Calculations on gaseous TiClBr2 (name: dibromochlorotitanium) with B2GP-PLYP-D3(BJ)//ωB97X-D3(BJ) (remark: not checked against measurements) yield an adiabatic ionization energy of 8.45 eV, a vertical electron affinity of 1.71 eV, an adiabatic electron affinity of 2.14 eV and an anion vertical detachment energy of 2.57 eV.

Calculations on gaseous MgFCl (name: chlorofluoromagnesium) with r²SCAN-D4//ωB97X-D3(BJ) (remark: not checked against measurements) yield an adiabatic ionization energy of 11.35 eV, a vertical electron affinity of 0.50 eV, an adiabatic electron affinity of 1.00 eV and an anion vertical detachment energy of 1.68 eV.

With r²SCAN-D4//ωB97X-D3(BJ), we obtain for gaseous Ru(O)H (name: hydridooxoruthenium) (remark: not checked against measurements; a ground state's spin is unsure) an adiabatic ionization energy of 9.26 eV, an adiabatic electron affinity of 1.32 eV and an anion vertical detachment energy of 1.34 eV.

With r²SCAN-D4//ωB97X-D3(BJ), we obtain for gaseous B(NHMe)3 (name: tris(methylamino)borane) (remark: not checked against measurements) an adiabatic ionization energy of 7.57 eV.

Calculations on gaseous Ta(OEt) (name: ethoxotantalum) with ωB97M-V//ωB97X-D3(BJ) (remark: not checked against measurements; a ground state's spin is unsure) yield an adiabatic ionization energy of 6.56 eV.

With ωB97M-V//ωB97X-D3(BJ), we obtain for gaseous CHCHO (remark: not checked against measurements; a species has a lower, rearranged form) an adiabatic ionization energy (the cation is rearranged) of 6.33 eV.

With PBE0-D3(BJ)//ωB97X-D3(BJ), we obtain for gaseous MoCl3Br2 (name: dibromotrichloromolybdenum) (remark: not checked against measurements; a ground state's spin is unsure) an adiabatic ionization energy of 8.97 eV.

Calculations on gaseous CoCl(NHMe2) (name: chloro(dimethylamine)cobalt) with ωB97M-V//ωB97X-D3(BJ) (remark: not checked against measurements) yield an adiabatic ionization energy of 7.13 eV.